Calculated properties

Ge3F8 in P21/c | HSE | calculated band gap Eg 5.85 eV
Ca₈(OH)₁₄Te·H₂O in Cm | r2SCAN+rVV10 | net magnetization 0.00 μB/atom
Hf-Cu-Au compound Hf₂CuAu₃ in P4/nmm | r²SCAN | volume 17.6 Å³ per atom
HfTiO4 in C2/m | r²SCAN | D_calc 6.34 g/cm^3 | energy relative to competing phases 33 meV atom⁻¹ | cohesion energy 7.27 eV/atom [measured: HfTiO4 (Pbcn): density = 7.21 g/cm³]